DFT results

compound & symmetry & case & theory & remark & result \\
\hline
SrCaI$_4$ & P2/m, No. 10 & (100) biaxial strain, ε$_∥$ = +2%, ε$_⊥$ = 0 & HISS+SOC & - & calculated band gap 4.84 eV \\
PtO$_2$ & R$\bar{3}$m, No. 166 & - & r²SCAN+rVV10 & - & volume 11.9 Å³/atom \\
TiCoAgCu & P4mm & at 8 GPa & LDA & - & density of states within about 0.2 eV of the Fermi level 0.869 states/eV per atom; mean Fermi velocity 2.296 10⁵ m/s \\
Ta2Sn & I4/mmm & - & r²SCAN & - & density 14.03 g/cm³; mean distance to the nearest neighbour 2.896 Å; lattice constant a 3.543 Å; lattice constant c 9.065 Å; mean distance from the Ta site to its 14 nearest neighbours 3.112 Å \\
HgCdSe$_2$ & R3m, No. 160 & - & r²SCAN & without LO-TO splitting & highest zone-center phonon frequency 186 cm-1 \\
SrAuCuGe2 & I-4m2 & +1.5% biaxial strain in the (001) plane & r²SCAN & without LO-TO splitting & highest zone-center phonon frequency 206 cm-1 \\
LaMo2C2 & I4/mmm & - & PBEsol+DMFT & - & largest lasting moment of a d shell in the paramagnet 0.089 μB; largest instantaneous moment of a d shell 1.706 μB; mass enhancement of the quasiparticles 1.068 \\
ScPt$_2$Sn & I4/mmm, No. 139 & - & PBEsol & without LO-TO splitting & highest zone-center phonon frequency 217 cm-1 \\